First-principles data

We ran hybrid DFT (HSE06) on RhAlF6 (space group R-3) (remark: without LO-TO splitting) and found that its maximum zone-center phonon frequency (no LO-TO splitting) is 677 cm⁻¹.

When MgAl3O (space group Pm-3m) is calculated with hybrid DFT (HSE06), the near-Fermi-level density of states (DOS, window half-width ≈ 0.2 eV) is 0.541 states/eV per atom.

We ran r²SCAN+rVV10 on WSTe (space group R3m, rhombohedral) (biaxial ε_∥ = +2%, (0001) plane) and found that its energy relative to the unstrained structure is 11.29 meV/atom and its avg. in-plane stress (+ = tension) is 4.088 GPa.

When MgSc3Mn2 (space group P4/mmm, tetragonal) is calculated with PET-OMat-S (machine-learned potential), the incompressibility is 48 GPa.

When Sc2ZrCu3 (space group P4/mmm, tetragonal) is calculated with MACE-MPA-0 (machine-learned potential), the lowest zone-centre optic mode frequency (negative when imaginary) is 77.96 cm⁻¹.

When Hg4CdSe2Te3 (space group Imm2, orthorhombic) (biaxial ε_∥ = +1%, (010) plane) is calculated with DFT-PBEsol, the cell volume per atom is 32 A^3/atom.

We ran r²SCAN+D3(BJ) on ordered Cd0.25Hg0.75O (space group Pm, monoclinic) ((010) in-plane biaxial strain of +2%, no out-of-plane cell relaxation) and found that its theoretical electronic band gap is 0.7 eV.

We ran DFT (r2SCAN) on BaAs2P (space group C2/m) and found that its electron band mass is 0.42 m_0.

When rhombohedral aluminum carbide (uniaxially strained by -1.5% along [1-100]) is calculated with DFT-PBEsol, the lowest zone-centre optic mode frequency (negative when imaginary) is 165.5 cm⁻¹, the Tr(κ_L)/3 at 300 K is 26.78 W/mK, the lattice thermal conductivity perpendicular to the c axis at 300 K is 28.12 W/mK, the phonon thermal conductivity along the c-axis at 300 K is 24.11 W/mK and the average lattice thermal conductivity of the isotopically pure crystal at 300 K is 26.83 W/mK.

We ran optB86b-vdW on FrTlIBr (space group P2/m, monoclinic) and found that its mixing enthalpy with respect to R-3m FrTlBr2 and R-3m FrTlI2 is 16.23 meV/atom.

When Ga3Al2N3P2 (space group R3m, rhombohedral) is calculated with hybrid DFT (HSE06), the cell volume per atom is 14 A^3/atom.

We ran hybrid DFT (HSE06) on Sr2RhAl (space group R3m) and found that its near-Fermi-level density of states (DOS, window half-width ≈ 0.2 eV) is 0.502 states/eV per atom and its Fermi velocity averaged over the Fermi surface is 5.084 10⁵ m/s.

When CsScSe2 (space group R-3m, rhombohedral) is calculated with hybrid DFT (HSE06), the theoretical minimum direct band gap is 2.943 eV.

We ran DFT (r2SCAN) on GaAl4P2As3 (space group I-4m2, tetragonal) and found that its low-frequency dielectric constant is 10.

We ran DFT (LDA) on hexagonal lanthanum oxide (space group P-3m1, trigonal) and found that its formation energy from the elements is -3.7 eV/atom. When it is measured, the formation enthalpy is -1793.7 kJ/mol (A-type hexagonal).

When Al8PAs7 (space group R3m) is calculated with PET-OMat-S (machine-learned potential), the Voigt–Reuss–Hill shear modulus is 40.58 GPa, the Hill-averaged Young's modulus is 101.8 GPa, the c11 is 130.2 GPa, the c12 is 42.42 GPa, the c13 is 33.78 GPa and the c33 is 139.3 GPa.